{"compound": "V2ZrCo3", "space_group": "P4/mmm, no. 123", "method": "DFT-PBEsol", "remark": "without LO-TO splitting", "top zone-centre optical mode [cm^-1]": 277}
{"compound": "RhPt8", "space_group": "I4/mmm, no. 139", "method": "DFT-PBEsol", "remark": "without LO-TO splitting", "top zone-centre optical mode [cm^-1]": 188}
{"compound": "BaSrZn2Cl8", "space_group": "I-4, no. 82", "method": "PET-OMat-S (machine-learned potential)", "remark": "without LO-TO splitting", "top zone-centre optical mode [cm^-1]": 267}
{"compound": "In2CaGe", "space_group": "Fm-3m, no. 225", "method": "PET-OMAD-S (machine-learned potential)", "remark": "without LO-TO splitting", "top zone-centre optical mode [cm^-1]": 167}